First-principles data

With PBEsol, we obtain for tetragonal MgCuZn (I4mm) a B0 of 79 GPa. Measurements on MgCuZn (phase not stated) find a bulk modulus of 58 GPa.
With PET-OMat-S (machine-learned potential), we obtain for rhombohedral SrAsH (R3m) a B0 of 33 GPa.
Calculations on zircon-type hafnium orthosilicate with PBEsol yield a B0 of 235 GPa.
Calculations on tetragonal ScZn2Ge (P4/mmm) with PET-MAD-S 1.6 (machine-learned potential) yield a B0 of 87 GPa.
Calculations on monoclinic ordered NaGaS0.5Se1.5 (C2) with PBEsol yield a B0 of 30 GPa.
With PET-OMat-S (machine-learned potential), we obtain for Ca3Ag2Zn2P4 (P-3m1) a B0 of 64 GPa.
Calculations on trigonal In4GaAlAs6 (P3m1) with PBEsol yield a B0 of 59 GPa.
Calculations on trigonal MgCo3Mn6O16 (P3m1) with SevenNet-l3i5 (machine-learned potential) (remark: not the ground state) yield a B0 of 125 GPa.
With PET-OMAD-S (machine-learned potential), we obtain for trigonal In2GaN2As (P3m1) a B0 of 90 GPa.
Calculations on LiInSb (P-3m1) with PET-MAD-S 1.6 (machine-learned potential) yield a B0 of 36 GPa.
Calculations on K3BiTe4 (I-43m) with PBEsol yield a B0 of 13 GPa.
With PBEsol, we obtain for trigonal ordered Hg0.25Zn0.75Se0.75Te0.25 (P3m1) a B0 of 56 GPa.